DFT results

a (001)-oriented BiGaSe3 surface in P21/m, no. 11 (20.0 Å film) was studied in hybrid DFT (HSE06), where its EA equals 3.71 eV.
BeSeTe2Zn2 in Cm, no. 8 was studied in DFT (PBEsol), where its formation energy per atom equals -0.43 eV per atom.
Within hybrid DFT (HSE06), substitutional In on the Ge site (5-fold site) in CoGe3La in I4mm, no. 107 (1 in 15) is found to have a ΔE_sub of 0.71 eV.
a (10-10)-oriented AgAl3Ge2Sc3 surface in P-62m, no. 189 (5.8 Å film) was studied in DFT (LDA), where its average DOS within approximately ±0.2 eV of the Fermi level equals 0.330 states/eV per atom.
Within DFT (PBEsol), a neutral Sr vacancy in SrAg2InGa in Imm2 (25-atom cell, from the pure elements) is found to have an energy of formation of 3.15 eV.
Within DFT (PBEsol), Tl substituting for In (site 1 of 2) in InSnSb in R3m (1 in 8) is found to have an average DOS within approximately ±0.4 eV of the Fermi level of 0.419 states/eV per atom.
Within MS0, a neutral vanadium vacancy defect in HfO8SrV2 in P-1, no. 2 (36-atom cell) is found to have a total spin magnetic moment of the cell of 1 Bohr magnetons and a largest single-site spin moment (m_max) of 0.361 Bohr magnetons.
Within hybrid DFT (HSE06), a (110)-oriented CoMn2Sn surface in F-43m, no. 216 (6.3 Å film) is found to have a theoretical band gap Eg of 0.00 eV.
FeMn2Ni2Pt in P4mm, no. 99 was studied in PET-OMat-S (machine-learned potential), where its volume equals 12.9 Å^3/atom.
a (010)-oriented Ba4I4Te surface in C2/m, no. 12 (4.9 Å film) was studied in BEEF-vdW, where its average DOS within approximately ±0.2 eV of the Fermi level equals 0.665 states/eV per atom.
a (10-10)-oriented Ge2K2O7Pb2 surface in P-3, no. 147 (10.0 Å film) was studied in MACE-MPA-0 (machine-learned potential), where its surface energy per unit area equals 0.54 J m-2.
Within DFT (PBEsol), a (10-11)-oriented Fe6Si6Y surface in P6/mmm, no. 191 (3.7 Å film) is found to have a WF of 4.74 eV.
Within DFT (r2SCAN), a neutral native Tl interstitial in Li2S4ThTl2 in C2/m, no. 12 (36-atom cell) is found to have a largest atomic shift in the host crystal of 0.630 angstrom.
Within DFT (r2SCAN), AgSSe2SrY in Cmcm, no. 63 is found to have an electron band mass of 0.63 m_e.
Within DFT (PBEsol), substitutional Mn on the Mo site in MoSi2Zr3 in Pmc21, no. 26 (1 in 4) is found to have a ΔE_sub of 0.96 eV.
a (11-20)-oriented ClO3Tl surface in R3m, no. 160 (11.9 Å film) was studied in DFT (LDA), where its EA equals 3.00 eV.